{"compound": "monoclinic hafnia", "space_group": "P2₁/c", "system": "Si_Hf-Ta_Hf pair, charge 0, spin 1/2, about C1 symmetry, nucleus: Hf with 7 O at 2.04 to 2.24 Å, 3.46 Å from the atom with the most spin", "method": "DD-PBE0 on HSE06 geometries", "remark": "hardly checked against measurements for such a metal; the isotropic part lacks core polarization", "¹⁷⁷Hf Fermi contact hyperfine interaction [MHz]": 14.7, "¹⁷⁷Hf anisotropic hyperfine parameter b (A∥ = a + 2b) [MHz]": 1.03}